compound; system; functional; remark; result
an O vacancy with added SH near the interface of amorphous SiO2 on amorphous InGaZnO4 (model 2); 1.2 Å into the amorphous InGaZnO4 from interface 1; HSE06; "one site in one model; the defect moves or rebonds away from this site; a nearby site is lower; a lower structure may be missing; the passivant doesn't stay bonded at the defect; includes a wider rearrangement of the stack; not checked against measurements"; "passivation reaction energy (negative if exothermic) exchanging atoms with orthorhombic S8 and H2 molecules (Fermi level at mid-gap of amorphous InGaZnO4) -0.94 eV; defect passivation energy using H₂S precursor, 1/2 H₂ released, mid-gap Fermi level of amorphous InGaZnO₄ (negative = energy released) -0.51 eV"
a Si dangling bond (backed by three Si) with added SH near the interface of HfO2 on Si(001); 0.6 Å into the Si from interface 1, the upper (001) face of Si against HfO2; HSE06; "one site in one model; the site was built around H, so may be tight; a lower structure may be missing; not checked against measurements"; "passivation reaction energy (negative if exothermic) exchanging atoms with orthorhombic S8 and H2 molecules (Fermi level at mid-gap of Si) -0.78 eV; H₂S passivation energy E_pass with 1/2 H₂ evolved (E_F = E_v + E_g/2 of Si, exothermic if negative) -0.36 eV"